According to r2SCAN, TaWV2Ge2 [P4mm] (remark: doubtful: the cell and its end members may not have kept one structure) has an alloy formation enthalpy from the P4/nmm parent compounds TaVGe and WVGe of 3.724 meV/atom.
According to PBEsol, TaW3V4Ge4 [I4mm] (remark: doubtful: the cell and its end members may not have kept one structure) has an alloy formation enthalpy from the P4/nmm parent compounds TaVGe and WVGe of 0.565 meV/atom.